Computed values

Within r2SCAN+rVV10, an isolated slab with 6 metal-atom layers built from bulk antipolar Pbca HfO2 in the (100) orientation (indexed on a 10.0 × 5.2 × 5.0 Å cell, with 2 × (O replaced by 2 F) on each face per 26 Å² cell) (remark: not checked against measurements) is found to have an effective coordination number in cation layer 1 (counted from the surface, mean of both faces) of 6.7, an effective coordination number in cation layer 2 (counted from the surface, mean of both faces) of 6.6 and an effective coordination number in cation layer 3 (counted from the surface, mean of both faces) of 6.8.

a slab model of the orthorhombic Pca21 ZrO2 (111) surface (free-standing, 6 cation layers) (polar axis c, 1×2 cell, with 2 × (OH⁻ added on the positive face and H⁺ added on the negative face) per 92 Å² cell) was studied in r2SCAN+rVV10 (remark: not checked against measurements), where its effective coordination number in cation layer 1 (counted from the polarization's positive face) equals 6.1, its effective coordination number in cation layer 2 (counted from the polarization's positive face) equals 6.7, its effective coordination number in cation layer 3 (counted from the polarization's positive face) equals 6.8, its effective coordination number in cation layer 4 (counted from the polarization's positive face) equals 6.8, its effective coordination number in cation layer 5 (counted from the polarization's positive face) equals 6.7 and its effective coordination number in cation layer 6 (counted from the polarization's positive face) equals 5.8.